Computed values

At the r2SCAN+rVV10 level, an O vacancy with added 2 H near the interface of amorphous Al2O3 on SnO(001) (1.1 Å into the amorphous Al2O3 from interface 1) (remark: one site in one model; shallow levels aren't counted) shows a charge state with the lowest formation energy at every Fermi level in the SnO gap of 0.00 e.